DFT results

substitutional Mg on the Ta site in amorphous Ru50Ta50, mean across local environments, one per site
functional: RPBE on r2SCAN geometries
remark: not checked against measurements; a learned potential made the glass; only 2 sites gave a value
substitutional energy with respect to bulk magnesium and bulk tantalum: 0.72 eV

P42/nmc-phase HfO2 whose cation sites are 3.12% Ba and whose O sites are 1.56% vacant, the vacancies compensating the dopant, εxx = εyy = 0% referred to the polar phase's (111) plane, this phase's own lowest-energy orientation, one SQS realization, Hf31BaO63
functional: HSE06 on r2SCAN+rVV10 geometries
remark: not checked against measurements; the tetragonal cell is distorted, and is tetragonal only on average
theoretical E_gap (counting any defect levels): 5.96 eV

bare Co(0001), Si atom (in Cl2Si; bonded to 2 Cl, and to 3 Co of the surface) of reacted SiHCl3 (split into Cl2Si (on Co), H (on Co) and Cl (on Co)), coverage 1.19 per nm²
functional: RPBE ΔSCF on r2SCAN+rVV10 geometries
remark: not checked against measurements; other products may be lower
EB(Si 2p3/2) + φ(adsorbate-free surface) − EB(Si 2p3/2 of gaseous SiHCl3, site bonded to H and 3 Cl): -4.18 eV

wurtzite ZnO with Ca on 41.7% of the cation sites, stress-free, one quasi-random Zn28Ca20O48 cell
functional: DFT (r2SCAN)
remark: the same calculation in r2SCAN+rVV10 missed its lab check
high-frequency dielectric constant perpendicular to the c axis: 3.72
ε∞,∥: 3.70